First-principles data

r2SCAN gives monoclinic BrCsHgI₂(1 0 0) (P2₁/m) (thickness t = 7.8 Å) a surface formation energy of 0.07 J/m².

r2SCAN gives the (11-20) surface of Ir2Rh7 (P-31m) (9.3 Å film) a surface formation energy of 2.64 J/m².

HSE06 gives hexagonal CoNi₂Pd(112̄0) (P6̄m2) (thickness t = 6.4 Å) (remark: doubtful: it includes the strain energy of another functional's geometry) a surface formation energy of 1.05 J/m².

PBEsol predicts that tetragonal MgZr(0 0 1) (P4/nmm) (thickness t = 9.5 Å) has a surface formation energy of 0.94 J/m².